Compound  Symmetry  Functional  Remark  Result
Pt2ThNd2  C2/m, no. 12  r²SCAN  4f moments left out  highest magnetic moment on any atom 0.13 Bohr magnetons; J_s 0.05 T; magnitude of the spin polarization at the Fermi level 14 %
CuSr2O2I2  I4/mmm, no. 139  r2SCAN+U+rVV10  -  highest magnetic moment on any atom 0.58 Bohr magnetons; J_s 0.00 T; magnetic energy difference ΔE = E_other − E_FM (lowest-energy other order) -157 meV per magnetic atom
CoSn  Pnma  r²SCAN  -  highest magnetic moment on any atom 1.31 Bohr magnetons; J_s 0.00 T; magnetic energy difference ΔE = E_other − E_FM (lowest-energy other order) -54.1 meV per magnetic atom
MnGeO4  Pbcn, no. 60  r2SCAN+rVV10  -  highest magnetic moment on any atom 2.39 Bohr magnetons; J_s 0.00 T; magnetic energy difference ΔE = E_other − E_FM (lowest-energy other order) -10 meV per magnetic atom
Al2GdLaO6  R32, no. 155  r²SCAN  the magnetic order is undecided  highest magnetic moment on any atom 6.88 Bohr magnetons; J_s 0.77 T; magnetic energy difference ΔE = E_other − E_FM (lowest-energy other order) 0.0 meV per magnetic atom
Al3Ir4Si  Im-3m, no. 229  r²SCAN  -  highest magnetic moment on any atom 0.28 Bohr magnetons; J_s 0.13 T; magnitude of the spin polarization at the Fermi level 66 %; magnetic energy difference ΔE = E_other − E_FM (lowest-energy other order) 7 meV per magnetic atom
Ni4CaO8  R-3m, no. 166  r2SCAN+U  -  highest magnetic moment on any atom 1.68 Bohr magnetons; J_s 0.00 T; magnetic energy difference ΔE = E_other − E_FM (lowest-energy other order) -3 meV per magnetic atom
Sc3Lu3Gd10O24  R-3, no. 148  r²SCAN  the magnetic order is undecided  highest magnetic moment on any atom 6.85 Bohr magnetons; J_s 0.00 T; magnetic energy difference ΔE = E_other − E_FM (lowest-energy other order) -3 meV per magnetic atom
InIr24Ni11  Pmmm, no. 47  r²SCAN  the magnetic order is undecided  highest magnetic moment on any atom 0.32 Bohr magnetons; J_s 0.04 T; magnitude of the spin polarization at the Fermi level 2 %
Ni4La3Ca  P3m1, no. 156  r²SCAN  the magnetic order is undecided  highest magnetic moment on any atom 0.29 Bohr magnetons; J_s 0.03 T; magnitude of the spin polarization at the Fermi level 0.00 %; magnetic energy difference ΔE = E_other − E_FM (lowest-energy other order) 0.0 meV per magnetic atom
Sn6MnAgO16  Pmmm, no. 47  r²SCAN  the magnetic order is undecided  highest magnetic moment on any atom 2.60 Bohr magnetons; J_s 0.13 T; magnitude of the spin polarization at the Fermi level 18 %; magnetic energy difference ΔE = E_other − E_FM (lowest-energy other order) 0.0 meV per magnetic atom
WCo2N3  Cmc21, no. 36  r²SCAN  -  highest magnetic moment on any atom 2.00 Bohr magnetons; J_s 0.35 T; magnitude of the spin polarization at the Fermi level 9 %; magnetic energy difference ΔE = E_other − E_FM (lowest-energy other order) -29 meV per magnetic atom
SrLaCuTiO6  Pmma  r2SCAN+U  -  highest magnetic moment on any atom 0.69 Bohr magnetons; J_s 0.00 T; magnitude of the spin polarization at the Fermi level 0.00 %; magnetic energy difference ΔE = E_other − E_FM (lowest-energy other order) -58 meV per magnetic atom
NiFe4Sb4  I4/m, no. 87  r²SCAN  -  highest magnetic moment on any atom 2.78 Bohr magnetons; J_s 0.75 T; magnitude of the spin polarization at the Fermi level 1 %; magnetic energy difference ΔE = E_other − E_FM (lowest-energy other order) 22 meV per magnetic atom
Al4Pd2Ni13Ta  C2/m, no. 12  r²SCAN  -  highest magnetic moment on any atom 0.33 Bohr magnetons; J_s 0.12 T; magnitude of the spin polarization at the Fermi level 74 %; magnetic energy difference ΔE = E_other − E_FM (lowest-energy other order) 8 meV per magnetic atom
K8FeW3O16  P2/m  r2SCAN+U  -  highest magnetic moment on any atom 1.44 Bohr magnetons; J_s 0.00 T; magnetic energy difference ΔE = E_other − E_FM (lowest-energy other order) -2 meV per magnetic atom
CdMnHf2O7  Cmcm  r²SCAN  -  highest magnetic moment on any atom 2.49 Bohr magnetons; J_s 0.29 T; magnetic energy difference ΔE = E_other − E_FM (lowest-energy other order) 1 meV per magnetic atom
Na7EuBe8SiO32As7  P1, no. 1  r²SCAN  the magnetic order is undecided  highest magnetic moment on any atom 6.71 Bohr magnetons; J_s 0.12 T; magnetic energy difference ΔE = E_other − E_FM (lowest-energy other order) 0.0 meV per magnetic atom
Ta5Ge3  P4mm, no. 99  r²SCAN  -  highest magnetic moment on any atom 0.11 Bohr magnetons; J_s 0.04 T; magnitude of the spin polarization at the Fermi level 6 %; magnetic energy difference ΔE = E_other − E_FM (lowest-energy other order) 9 meV per magnetic atom
CuMg28MnO32  P4/mmm  r2SCAN+U  the magnetic order is undecided  highest magnetic moment on any atom 2.64 Bohr magnetons; J_s 0.04 T; magnetic energy difference ΔE = E_other − E_FM (lowest-energy other order) 0.0 meV per magnetic atom
La24Cu7MnO48  C2/m  r2SCAN+U  the magnetic order is undecided  highest magnetic moment on any atom 3.24 Bohr magnetons; J_s 0.04 T; magnetic energy difference ΔE = E_other − E_FM (lowest-energy other order) 0.0 meV per magnetic atom
Na4Fe5O10  P-1  r2SCAN+U+rVV10  the magnetic order is undecided  highest magnetic moment on any atom 3.98 Bohr magnetons; J_s 0.00 T; magnetic energy difference ΔE = E_other − E_FM (lowest-energy other order) -19 meV per magnetic atom
In4Mg19Ba6  C2/m, no. 12  r²SCAN  -  highest magnetic moment on any atom 0.04 Bohr magnetons; J_s 0.01 T; magnitude of the spin polarization at the Fermi level 2 %
ThCo5P3H  Cmcm  r²SCAN  -  highest magnetic moment on any atom 0.71 Bohr magnetons; J_s 0.00 T; magnitude of the spin polarization at the Fermi level 0.00 %; magnetic energy difference ΔE = E_other − E_FM (lowest-energy other order) -8 meV per magnetic atom